r2SCAN+rVV10//rev-vdW-DF2 predicts that an adlayer of EtCp on Co/Si-terminated CoSi(100) (1.17 nm² cell) (remark: not checked against measurements; the slab's lower magnetic state isn't used) has a mean energy of formation per adsorbate from CH4(g) and H2(g) at 0.9 per nm² of 6.35 eV, a mean energy of formation per adsorbate from CH4(g) and H2(g) at 1.7 per nm² of 6.37 eV, a mean energy of formation per adsorbate from CH4(g) and H2(g) at 2.6 per nm² of 6.80 eV, a mean energy of formation per adsorbate from CH4(g) and H2(g) at 3.4 per nm² of 6.99 eV, a mean energy of formation per adsorbate from CH4(g) and H2(g) at 4.3 per nm² of 7.39 eV and a mean energy of formation per adsorbate from CH4(g) and H2(g) at 5.1 per nm² of 7.71 eV.
rev-vdW-DF2 predicts that the CH3C* adlayer on ε-TaN(10-11) (N termination) (simulation cell of 1.12 nm² in the surface plane) (remark: not checked against measurements; the surface itself rearranges; a forced packing, past saturation) has a mean energy of formation per adsorbate from CH4(g) and H2(g) at 11.6 per nm² of 2.55 eV.
optB88-vdW//rev-vdW-DF2 predicts that an adlayer of atomic Al on Al-terminated γ-TiAl(110) (simulation cell of 1.37 nm² in the surface plane) (remark: not checked against measurements) has an average formation energy per adsorbate at a coverage of 0.7 nm⁻², relative to bulk Al of 0.20 eV, an average formation energy per adsorbate at a coverage of 8.8 nm⁻², relative to bulk Al of -0.16 eV, an average formation energy per adsorbate at a coverage of 11.0 nm⁻², relative to bulk Al of -0.17 eV and an average formation energy per adsorbate at a coverage of 17.5 nm⁻², relative to bulk Al of -0.13 eV.
rev-vdW-DF2 gives an adlayer of IrCp on Ir(111) (1.03 nm² cell) (remark: not checked against measurements; a forced packing, past saturation) an E_form per adsorbate (mean, 4.8 nm⁻², reference states Ir(s), CH4(g), H2(g)) of 5.93 eV.
RPBE//rev-vdW-DF2 gives SiH adsorbed on PtSi(011) with Si termination (axes b < a < c) (simulation cell of 1.58 nm² in the surface plane) (remark: not checked against measurements) a mean energy of formation per adsorbate from SiH4(g) and H2(g) at 12.0 per nm² of 0.07 eV.
optB88-vdW//rev-vdW-DF2 gives SiH3-covered Ni-terminated δ-Ni2Si(100), indexed with b < a < c (simulation cell of 1.05 nm² in the surface plane) (remark: not checked against measurements; at best metastable in rev-vdW-DF2) a mean energy of formation per adsorbate from SiH4(g) and H2(g) at 6.7 per nm² of -0.82 eV.
RPBE//rev-vdW-DF2 predicts that carbon adatom layer on the aluminum-terminated Al3Ta(110) surface (simulation cell of 1.4 nm² in the surface plane) (remark: not checked against measurements; the surface itself rearranges) has a mean energy of formation per adsorbate from CH4(g) and H2(g) at 9.3 per nm² of 2.47 eV and a mean energy of formation per adsorbate from CH4(g) and H2(g) at 10.0 per nm² of 2.47 eV.
r2SCAN+rVV10//rev-vdW-DF2 predicts that NH2 overlayer on CoSi2(110) with both Co and Si exposed (simulation cell of 1.21 nm² in the surface plane) (remark: not checked against measurements; the surface itself rearranges; at best metastable in rev-vdW-DF2; a forced packing, past saturation) has a mean energy of formation per adsorbate from NH3(g) and H2(g) at 14.8 per nm² of -0.08 eV.
rev-vdW-DF2 gives N adatom overlayer on Al/Co-terminated CoAl(110) (simulation cell of 0.91 nm² in the surface plane) (remark: not checked against measurements) an average formation energy per adsorbed species at 1.1 per square nanometre, relative to N2 in the gas phase of -0.80 eV.
r2SCAN+rVV10//rev-vdW-DF2 gives the Ni(111) surface covered with Me-amd ligands (1.32 nm² cell, Me-amd: N,N'-dimethylacetamidinate) (remark: not checked against measurements; its magnetic state may differ from rev-vdW-DF2's) an average formation energy per adsorbate at a coverage of 3.0 nm⁻², relative to gas-phase CH4, NH3 and H2 of 3.55 eV and an average formation energy per adsorbate at a coverage of 3.8 nm⁻², relative to gas-phase CH4, NH3 and H2 of 3.80 eV.
optB88-vdW//rev-vdW-DF2 gives Si-terminated tetragonal MoSi2(112) with an adlayer of P atoms (simulation cell of 1.24 nm² in the surface plane) (remark: not checked against measurements; the surface itself rearranges; lies above a mixture of thinner and denser layers in rev-vdW-DF2) a mean energy of formation per adsorbate from PH3(g) and H2(g) at 9.7 per nm² of -0.56 eV.
RPBE//rev-vdW-DF2 predicts that an adsorbate layer of (CH3)3CN on NbSi2(10-12) with Si termination (simulation cell of 1.53 nm² in the surface plane) (remark: not checked against measurements; the surface itself rearranges; at best metastable in rev-vdW-DF2; may be far too high, as forms that rebuild the surface were set aside) has an average formation energy per adsorbate at a coverage of 5.2 nm⁻², relative to gas-phase CH4, NH3 and H2 of 5.98 eV.
RPBE//rev-vdW-DF2 gives an adlayer of dmap on Al-terminated θ-CuAl2(001) (1.46 nm² cell, dmap: 1-dimethylamino-2-propoxide) (remark: not checked against measurements; the surface itself rearranges; may be far too high, as forms that rebuild the surface were set aside) a mean formation energy per adsorbate at 4.8 per nm², referenced to CH4(g), H2O(g), NH3(g) and H2(g) of 6.27 eV.
r2SCAN+rVV10//rev-vdW-DF2 gives carbon adatom layer on the aluminum-terminated Al3Ti(110) surface (simulation cell of 1.4 nm² in the surface plane) (remark: not checked against measurements; the surface itself rearranges; lies above a mixture of thinner and denser layers in rev-vdW-DF2; may be far too high, as forms that rebuild the surface were set aside) a mean energy of formation per adsorbate from CH4(g) and H2(g) at 8.6 per nm² of 1.97 eV.
r2SCAN+rVV10//rev-vdW-DF2 gives an adlayer of CH3CH(CH2)CH3 on Al/Sc-terminated Al3Sc(111) (1.16 nm² cell) (remark: not checked against measurements; the surface itself rearranges; a forced packing, past saturation) a mean energy of formation per adsorbate from CH4(g) and H2(g) at 6.0 per nm² of 3.27 eV.
r2SCAN+rVV10//rev-vdW-DF2 gives CH3O adsorbed on Si-terminated tetragonal WSi2(112) (simulation cell of 1.24 nm² in the surface plane) (remark: not checked against measurements; the surface itself rearranges) an average formation energy per adsorbate at a coverage of 5.6 nm⁻², relative to gas-phase CH4, H2O and H2 of -0.25 eV, an average formation energy per adsorbate at a coverage of 6.4 nm⁻², relative to gas-phase CH4, H2O and H2 of -0.20 eV, an average formation energy per adsorbate at a coverage of 7.2 nm⁻², relative to gas-phase CH4, H2O and H2 of -0.12 eV, an average formation energy per adsorbate at a coverage of 8.0 nm⁻², relative to gas-phase CH4, H2O and H2 of -0.05 eV and an average formation energy per adsorbate at a coverage of 9.6 nm⁻², relative to gas-phase CH4, H2O and H2 of 0.17 eV.